Simulation summary

According to LAK on r²SCAN geometries, an O atom (bonded to 1 Ga and 2 Zn; 3.96 Å from the defect) at interstitial H (charge -1; as H on metal; nearest metals Ga at 1.5 Å, Ga at 2.4 Å, Ga at 2.6 Å, Ga at 3.0 Å and Ga at 3.1 Å) in amorphous gallium zinc oxide with an atomic Ga:Zn ratio of 5:1 (remark: such values missed their lab check; a learned potential made the glass; usually not the lowest form at this charge) has a ¹⁷O C_Q of 4.44 MHz.
According to HSE06 on r²SCAN geometries, an O atom (of a hydroxyl; neighbours Ga at 1.92 Å (which has 5 O), In at 2.10 Å (5 O); H at 0.971 Å; 0.97 Å from the defect) at interstitial H (charge +1; as a hydroxyl; nearest metals Ga at 2.4 Å, In at 2.6 Å, Ga at 3.1 Å, Ga at 3.2 Å and In at 3.2 Å) in amorphous In-Ga oxide (In:Ga = 1:2) (remark: such values missed their lab check; a learned potential made the glass; includes a lasting rearrangement of the glass) has a ¹⁷O C_Q of 8.05 MHz and an electric field gradient asymmetry parameter of 0.48.
According to LAK on r²SCAN geometries, an O atom (bonded to 4 Zn at 1.94 to 2.01 Å) in amorphous indium zinc oxide with an atomic In:Zn ratio of 1:2 (quenched sample no. 5, free of defects) (remark: such values missed their lab check; a learned potential made the glass) has a ¹⁷O C_Q of 1.94 MHz.
At the HSE06 on r²SCAN geometries level, an O atom (bonded to 4 In; to 3 In without the defect; 2.68 Å from the defect) at interstitial H (charge -1; as a hydroxyl; nearest metals In at 2.5 Å, In at 2.6 Å, In at 2.8 Å, In at 2.8 Å and In at 3.0 Å) in glassy In2O3 (remark: such values missed their lab check; a learned potential made the glass; it may ionize in a larger cell; metals trap two of the electrons, and in HSE06 such forms are almost never as stable as charge +1; includes a lasting rearrangement of the glass) shows a ¹⁷O C_Q of 2.30 MHz.
At the LAK on r²SCAN geometries level, an O atom (bonded to 2 In and 1 Ga at 1.89 to 2.30 Å) in amorphous In-Ga-Zn oxide (In:Ga:Zn = 2:1:3) (defect-free, quenched sample 3) (remark: such values missed their lab check; a learned potential made the glass) shows a ¹⁷O C_Q of 4.65 MHz.
According to DFT (r2SCAN), an O atom (bonded to 2 Ga and 2 Zn; to 2 Ga and 1 Zn without the defect; 2.58 Å from the defect) at interstitial H (charge -1; as H on metal; nearest metals Zn at 1.6 Å, Zn at 2.2 Å, Zn at 2.4 Å, Zn at 2.8 Å and Ga at 2.8 Å) in amorphous gallium zinc oxide with an atomic Ga:Zn ratio of 1:1 (remark: such values missed their lab check; a learned potential made the glass; usually not the lowest form at this charge; includes a lasting rearrangement of the glass) has a ¹⁷O C_Q of -4.62 MHz and an electric field gradient asymmetry parameter of 0.43.
At the LAK on r²SCAN geometries level, an O atom (bonded to 2 In and 2 Zn at 2.02 to 2.20 Å) in amorphous indium zinc oxide with an atomic In:Zn ratio of 2:1 (quenched sample no. 3, free of defects) (remark: such values missed their lab check; a learned potential made the glass) shows a ¹⁷O C_Q of -2.80 MHz.
At the DFT (r2SCAN) level, an O atom (bonded to 2 In and 2 Zn; 2.67 Å from the defect) at an O vacancy (charge 0; the missing O was bonded to 2 In and 1 Zn; nearest metals In at 1.9 Å, Zn at 2.3 Å, Zn at 2.6 Å, In at 2.7 Å and Zn at 3.2 Å) in amorphous 2:1:2 indium-gallium-zinc oxide (remark: such values missed their lab check; a learned potential made the glass; it may ionize in a larger cell) shows a ¹⁷O C_Q of 3.37 MHz and an electric field gradient asymmetry parameter of 0.30.
According to LAK on r²SCAN geometries, an O atom (bonded to 4 Zn; 3.60 Å from the defect) at interstitial H (charge -1; as H on metal; nearest metals Zn at 1.6 Å, Ga at 1.7 Å, Ga at 3.1 Å, Zn at 3.2 Å and Zn at 3.4 Å) in amorphous gallium zinc oxide with an atomic Ga:Zn ratio of 1:5 (remark: such values missed their lab check; a learned potential made the glass; usually not the lowest form at this charge) has a ¹⁷O C_Q of -2.27 MHz.
According to HSE06 on r²SCAN geometries, an O atom (bonded to 2 Ga and 1 Zn; 3.23 Å from the defect) at interstitial H (charge -1; as a hydroxyl; nearest metals Zn at 2.5 Å, Ga at 2.5 Å, Ga at 2.6 Å, Zn at 2.9 Å and Ga at 3.1 Å) in amorphous 1:2:1 indium-gallium-zinc oxide (remark: such values missed their lab check; a learned potential made the glass; it may ionize in a larger cell; metals trap two of the electrons, and in HSE06 such forms are almost never as stable as charge +1; includes a lasting rearrangement of the glass) has a ¹⁷O C_Q of 5.25 MHz.
According to HSE06 on r²SCAN geometries, an O atom (bonded to 4 In; 3.23 Å from the defect) at two interstitial H from a split H2 (charge 0; as one H on metal and a hydroxyl; the metals nearest to either H are In at 1.8 Å, Zn at 2.3 Å, In at 2.6 Å, In at 2.8 Å and In at 3.2 Å) in amorphous In-Zn oxide (In:Zn = 5:1) (remark: such values missed their lab check; a learned potential made the glass) has a ¹⁷O C_Q of 3.62 MHz.
At the r²SCAN with semicore states level, an O atom (bonded to 3 Ga at 1.81 to 2.25 Å) in glassy Ga2O3 (quenched sample no. 8, free of defects) (remark: such values missed their lab check; a learned potential made the glass) shows a ¹⁷O C_Q of 5.61 MHz.